Computed values

[r2SCAN+rVV10] BeLiB4N5 [C2/c]: volumetric mass density = 2.12 g/cm^3, E_hull (compound itself excluded from the hull) = 29 meV atom⁻¹, cohesive energy (E_coh) = 6.25 eV per atom
[r2SCAN+rVV10] SnLi2Se3 [Cc]: volumetric mass density = 4.05 g/cm^3, E_hull (compound itself excluded from the hull) = -7 meV atom⁻¹, cohesive energy (E_coh) = 3.42 eV per atom; vs experiment: SnLi2Se3 (monoclinic): density = 4.078 g/cm³ (single crystal, calculated from X-ray cell)
[r2SCAN+rVV10] Rb2CN2 [C2/m]: volumetric mass density = 3.48 g/cm^3, E_hull (compound itself excluded from the hull) = -308 meV atom⁻¹, cohesive energy (E_coh) = 4.40 eV per atom
[r2SCAN+rVV10] PtSi4As2 [Cm]: volumetric mass density = 5.88 g/cm^3, E_hull (compound itself excluded from the hull) = 39 meV atom⁻¹, cohesive energy (E_coh) = 4.75 eV per atom
[DFT (PBEsol)] B1 BiLa: volumetric mass density = 8.20 g/cm^3, DOS at the Fermi level = 0.14 per eV per atom
[r2SCAN meta-GGA] YbZnGa [P63/mmc]: volumetric mass density = 8.55 g/cm^3, E_hull (compound itself excluded from the hull) = 18 meV atom⁻¹, cohesive energy (E_coh) = 2.65 eV per atom, DOS at the Fermi level = 0.82 per eV per atom
[DFT (PBE)] Ga2Rh2Sr [I4/mmm]: volumetric mass density = 7.28 g/cm^3, E_hull (compound itself excluded from the hull) = 9 meV atom⁻¹, cohesive energy (E_coh) = 4.34 eV per atom, DOS at the Fermi level = 0.32 per eV per atom
[r2SCAN+rVV10] KBr3 [Pnnm]: volumetric mass density = 3.19 g/cm^3, cohesive energy (E_coh) = 2.34 eV per atom
[r2SCAN+rVV10] Ag2KP [P4/nmm]: volumetric mass density = 4.71 g/cm^3, E_hull (compound itself excluded from the hull) = 24 meV atom⁻¹, cohesive energy (E_coh) = 2.97 eV per atom
[r2SCAN meta-GGA] Cr2GaCsO8 [P-3m1]: volumetric mass density = 3.52 g/cm^3, E_hull (compound itself excluded from the hull) = 8 meV atom⁻¹, cohesive energy (E_coh) = 4.74 eV per atom
[r2SCAN meta-GGA] Ti2Ba3GeO9 [Cm]: volumetric mass density = 6.40 g/cm^3, E_hull (compound itself excluded from the hull) = 48 meV atom⁻¹, cohesive energy (E_coh) = 6.05 eV per atom
[r2SCAN+rVV10] Na9K10Cl19 [C2/m]: volumetric mass density = 2.10 g/cm^3, E_hull (compound itself excluded from the hull) = 40 meV atom⁻¹, cohesive energy (E_coh) = 3.35 eV per atom